Simulation summary

crystal & system & functional & remark & In 3d core-level binding energy shift relative to the In average in the defect-free film [eV] \\
\hline
a-InGaZnO4 at a low density of 5.24 g/cm³ & In atom (with a share of the trapped electrons; neighbours O at 2.06, 2.10, 2.24 and 2.60 Å; nearest metal In at 2.78 Å; 4.71 Å from the defect) at interstitial H (charge -1; as a hydroxyl; nearest metals Zn at 2.3 Å, Zn at 2.6 Å, In at 2.9 Å, In at 3.0 Å and In at 3.3 Å) & r2SCAN ΔSCF & not checked against measurements; a learned potential made the glass; metals trap two of the electrons, and in HSE06 such forms are almost never as stable as charge +1; without the cell's charged background, about 0.2 eV higher per unit of positive charge & 0.34 \\